When Ag₄Zn₂Ge (No. 65) is calculated with PET-OMat-S (machine-learned potential), the energy of formation is 0.0 eV per atom.

When Mg₂ScTaO₆ (No. 146) ((0001) biaxial strain, ε = +0.75%) is calculated with r2SCAN, the calculated smallest direct gap is 5.044 eV.

We ran WC on BeHgS₂ (No. 122) and found that its calculated smallest direct gap is 1.398 eV.

We ran PBEsol on Ti₄AuInN₂ (No. 187) and found that its resistivity at 300 K is 44 μΩ cm.

When Ag₂In₂TeSe₃ (No. 5) is calculated with HSE06, the hole mass (harmonic mean over directions) is 0.232 m_e and the energy of mixing from AgInTe2 and AgInSe2 in the I-42d structure is 7.113 meV/atom.

When TaW (Cmme) is calculated with r2SCAN, the transverse speed of sound in a polycrystal is 2.316 km/s and the elastic Debye temperature is 301.4 K.

We ran r2SCAN on Ti₃ZnIn₂ (No. 123) and found that its density of states within about 0.4 eV of the Fermi level is 0.860 states/eV per atom and its highest zone-centre vibration of the computed cell is 271.3 cm⁻¹.

We ran HSE06 on Sc5Al3N8 (Immm) and found that its calculated smallest direct gap is 1.542 eV.